Crystal & Space group & Functional & Result \\
\hline
MgO6Ti2Zn & C2/c, No. 15 & HSE06 & calculated band gap 5.06 eV \\
Mn2S6SnTl2 & C2/m, No. 12 & r2SCAN & DOS at EF with SOC 0.34 per eV per atom \\
Ba2NiP2 & C2/m, No. 12 & r2SCAN+rVV10 & reflectivity at 450 nm 31 %; reflectivity at 550 nm 36 %; reflectivity at 633 nm 35 %; reflectivity at 650 nm 36 % \\
Ge2IrSc2 & P4/mbm, No. 127 & r2SCAN & ρ_calc 8.20 g cm⁻³ \\
NpPaRb2Se4 & P2/m, No. 10 & r2SCAN+rVV10 & atomic volume 31.1 Å³ per atom \\
Cu10Hg3S20Sn5Zn2 & C2, No. 5 & r2SCAN & G 27.2 GPa; tensile modulus 72.7 GPa; Poisson's ratio 0.34; ρ_calc 5.22 g cm⁻³; B 73.6 GPa; universal elastic anisotropy index 0.91 \\
K2Li2O4Si & P-1, No. 2 & r2SCAN & electron mass 23° off the [011] direction 0.49 m_e; electron effective mass m* along a direction tilted 16° from the reciprocal axis a* 0.52 m_e; electron mass 14° off the [01−1] direction 0.54 m_e \\
Tl2AgBrCl3 & Amm2 & r2SCAN+rVV10 & electron effective mass m* 4.30 m_e \\